Simulation summary

crystal; space group; method; result
D019 Co₃Mo; -; DFT (PBEsol); net magnetic moment 0.19 μB per atom
AlRuMo; I4mm, tetragonal; r2SCAN+SOC; formation energy -0.41 eV per atom